{"compound": "wurtzite AlN", "space_group": "P63mc", "system": "Mo on Al's site, charge 0, spin 1/2, about Cs symmetry, nucleus: Al with 4 N at 1.87 to 1.91 Å, 3.3 Å from the atom with the most spin, mean of 2 alike", "method": "HSE06", "remark": "the ground state is unsure; the sign means little, as η is near 1", "²⁷Al CQ [MHz]": -3.13, "asymmetry of the EFG tensor": 0.92}